Re2C [No. 194] was studied in r2SCAN, where its net moment equals 0.00 μB per atom.

Within r2SCAN, KNa8Tl4 [No. 139] is found to have a net moment of 0.00 μB per atom.

Ra2CuO2Cl [R-3m] was studied in r2SCAN+U+rVV10, where its net moment equals 0.00 μB per atom.

ZrTaB4 [No. 191] was studied in r2SCAN, where its net moment equals 0.00 μB per atom.

Sr(SeH)I [P63mc] was studied in r2SCAN+rVV10, where its net moment equals 0.00 μB per atom.

Within r2SCAN+D4, WTeS [No. 164] is found to have a net moment of 0.00 μB per atom.

Within r2SCAN, Ca2ZnGe3 [No. 191] is found to have a net moment of 0.00 μB per atom.

GdCu4Ga [No. 65] was studied in r2SCAN, where its net moment equals 0.00 μB per atom.

Within r2SCAN+rVV10, ScTe2 [P-3m1] is found to have a net moment of 0.00 μB per atom.

Within r2SCAN, HfTaC2 [No. 166] is found to have a net moment of 0.00 μB per atom.

PbY5Te4 [I4/m] was studied in r2SCAN, where its net moment equals 0.00 μB per atom.

Within r2SCAN, RuB4 [No. 59] is found to have a net moment of 0.00 μB per atom.

Within r2SCAN+rVV10, Na2Al2Te3S [P1] is found to have a net moment of 0.00 μB per atom.

Within r2SCAN, CuNi3O6 [No. 65] is found to have a net moment of 0.10 μB per atom.

ε-FeSi-type NiSi was studied in r2SCAN, where its net moment equals 0.00 μB per atom.

Within HSE06, alpha-KNO3 [No. 62] is found to have a net moment of 0.00 μB per atom.

Li4GaSbO6 [C2] was studied in r2SCAN, where its net moment equals 0.00 μB per atom.

Within rev-vdW-DF2, Y4As3 [R-3m] is found to have a net moment of 0.00 μB per atom.

Pb2PtO4 [No. 55] was studied in r2SCAN, where its net moment equals 0.00 μB per atom.

Mg2In7 [No. 12] was studied in r2SCAN, where its net moment equals 0.00 μB per atom.

YTh3 [No. 12] was studied in r2SCAN, where its net moment equals 0.00 μB per atom.

Within PBEsol, Ag6Zn7 [No. 139] is found to have a net moment of 0.00 μB per atom.

HfNbN [No. 129] was studied in r2SCAN, where its net moment equals 0.00 μB per atom.

8H-Ba2CrTaO6 was studied in r2SCAN, where its net moment equals 0.00 μB per atom.